Simulation summary

Compound & System & Method & Remark & Result \\
\hline
hydroxylated monoclinic ZrO₂ (-111) surface with a bridging OH density of 4.5 nm⁻² & reaction C6H11* + H2O → C6H12O + H* at a full inhibitor layer of 3-hexyne (bound by hexyne + H* → C6H11*; 3.0 per nm²), 1.33 nm² surface unit cell & r²SCAN+rVV10 & - & length of the new H-O bond in the product 0.96 Å \\
amorphous SiO₂ with 4.1 OH/nm² & reaction MeSH → SMe* + H* (by S-H scission, opening one of the surface's Si-O bonds; MeSH = methanethiol), 1.45 nm² surface unit cell & r²SCAN+rVV10 & one patch of a glass that a learned potential made; the slab has a lower form & length of the new H-O bond in the product 0.97 Å; length of the new S-Si bond in the product 2.11 Å \\
disordered RuO2 layer on Ru(0001), with 3.8 OH per nm² (a model of ruthenium's native oxide) & reaction pyridine → C5H4N* + H* (by C-H scission), 1.57 nm² cell & r²SCAN+rVV10 & one patch of a glass that a learned potential made & length of the new H-O bond in the product 0.97 Å \\
amorphous Al₂O₃ with 7.2 OH/nm² & reaction C3H7Cl2Si* + H2 → C3H8Cl2Si + H* at a full inhibitor layer of trichloro(propyl)silane (bound by Si(nPr)Cl3 + H* → SiC3H7Cl2* + HCl; 2.7 per nm²), 1.11 nm² surface unit cell & r²SCAN+rVV10 & one patch of a glass that a learned potential made; other bonds change too; the slab has a lower form & length of the new H-O bond in the product 0.96 Å \\
amorphous HfO₂ with 6.7 OH/nm² & reaction FC6H4NH2 → FC6H4NH2* (which only swaps a proton with the surface), 1.19 nm² surface unit cell & r²SCAN+rVV10 & one patch of a glass that a learned potential made; other bonds change too; the step only swaps a proton, and leaves the molecule whole & length of the new H-O bond in the product 0.96 Å; length of the new N-Hf bond in the product 2.46 Å \\
amorphous Ta₂O₅ with 4.7 OH/nm² & reaction C3H9Si* + H2O → C3H10OSi + H* at a full inhibitor layer of (dimethylamino)trimethylsilane (bound by SiMe3(NMe2) + H* → SiC3H9* + C2H7N; 3.9 per nm²), 1.27 nm² surface unit cell & r²SCAN+rVV10 & one patch of a glass that a learned potential made; the slab has a lower form & length of the new H-O bond in the product 0.96 Å \\
native oxide of tungsten, modeled as amorphous WO₃ with 4.1 OH per nm² & reaction Mo(C6H6)2 → C12H11Mo* + H* (by C-H scission), 1.46 nm² surface unit cell & r²SCAN+rVV10 & one patch of a glass that a learned potential made; the path was followed in a higher electronic state & length of the new H-O bond in the product 0.97 Å; length of the new C-W bond in the product 2.24 Å \\
β-Si3N4(0001) with 6.0 OH and 6.0 NH per nm², carrying the product of O-H* + Ru(tmm)(CO)3 → O-Ru(CO)3(tmm·H)* & reaction Ru(CO)3(tmm·H)* + H2 → RuH(CO)3(tmm·H)* + H* (with that H on an atom that held the fragment), 1.50 nm² surface unit cell & r²SCAN+rVV10 & the slab has a lower form & length of the new H-O bond in the product 0.99 Å; length of the new Ru-H bond in the product 1.65 Å \\
amorphous TiO₂ with 4.1 OH/nm² & reaction C5H13O2Si* + H2O → C5H14O3Si + H* at a full inhibitor layer of trimethoxy(propyl)silane (bound by Si(nPr)(OMe)3 + H* → SiC5H13O2* + CH4O; 2.0 per nm²), 1.46 nm² surface unit cell & r²SCAN+rVV10 & one patch of a glass that a learned potential made; the reference surface relaxed to a lower form & length of the new H-O bond in the product (shorter of two) 0.97 Å; length of the new H-O bond in the product (longer of two) 0.98 Å \\